Calculated properties

formula; space group; method; net magnetic moment [μB per atom]
CuMn₂O₅; C2/c, #15; r2SCAN+U; 0.62
BiScO₄; P4̄2₁m, #113; r2SCAN; 0.00
Ga11TiSe30; P1; r2SCAN+rVV10; 0.00
Ca2Zn6Si3; P-62m; r2SCAN; 0.00